Ba5Au2Ga (Fmmm) | PBEsol | near-Fermi-level density of states (DOS, window half-width ≈ 0.4 eV) 1.040 states/eV per atom
magnesium bismuthide (0001) (R-3c), film thickness 17.2 Å | PBEsol | E_vac − E_CBM 4.8 eV
Ti3Cu2Al4 (C2/m) | LDA | near-Fermi-level density of states (DOS, window half-width ≈ 0.2 eV) 0.640 states/eV per atom
HfTi2Ga2 (P4/mbm), Hg dopant on a Ga site, with 25% mercury | OFR2 | near-Fermi-level density of states (DOS, window half-width ≈ 0.4 eV) 1.042 states/eV per atom
Co2Zr3Si4 (C2/m), Hf dopant on a Zr site (8-fold site), with 11.1% hafnium | r2SCAN | near-Fermi-level density of states (DOS, window half-width ≈ 0.4 eV) 0.565 states/eV per atom
Mg2Ir3Zn3 (Amm2), Co dopant on an Ir site (site 2 of 2), 1 in every 9 substituted | r2SCAN | cell length a 2.834 Å | unit-cell edge length b 11.91 Å | c-axis length 7.032 Å
CoCu (P3m1), Fe dopant on a Co site (site 5 of 7), with 14.3% iron | LDA | near-Fermi-level density of states (DOS, window half-width ≈ 0.4 eV) 0.920 states/eV per atom | electron spin polarization in an energy window around EF -42.38 % | total magnetic moment per cell 10.91 μ_B | maximum local spin moment 2.013 μ_B
Nb5Si3 (Fmmm), Zn substituting for Nb (site 3 of 3), 1 in 20 | PBEsol | near-Fermi-level density of states (DOS, window half-width ≈ 0.4 eV) 0.404 states/eV per atom
LiTaCoGa (F-43m) | PBEsol | hole effective mass (harmonic mean over directions) 0.466 m_e | arithmetic mean of the Voigt and Reuss shear moduli 103.3 GPa | Young's modulus (Voigt–Reuss–Hill average) 257.8 GPa | elastic tensor component C11 268.3 GPa | elastic tensor component C12 121.6 GPa
Zr2BiAs (P63/mmc), In substituting for Bi, 1 in 8 | r2SCAN | substitutional energy 1.2 eV
Na2Li2ZrS2O2 (C2/m) | PBEsol | hole effective mass (harmonic mean over directions) 0.634 m_e
MgScCu2, thin film exposing the (10-10) face, ~11 Å thick, indexed on the ordered crystal's axes, outermost Cu replaced by Ag | HSE06 | workfunction 3.8 eV